[ωB97M-V//r2SCAN+rVV10] amorphous HfO2 surface with an OH density of 6.7 nm⁻², reaction Hf(NMe2)4 → HfC8H24N4(H)* (in which the surface's O-H bond parts, with what it took from the surface in brackets; Hf(NMe2)4 = tetrakis(dimethylamido)hafnium) at a full inhibitor layer of butyltrihydroxysilane (bound by Si(nBu)(OH)3 + OH* → SiC4H11O3* + H2O; 4.2 per nm²), less one molecule per cell,, slab cell with a surface area of 1.19 nm² (remark: not checked against measurements; one patch of a glass that a learned potential made; the reference layer relaxed to a lower form): reaction energy (from the separated reactants to the adsorbed products) = -1.82 eV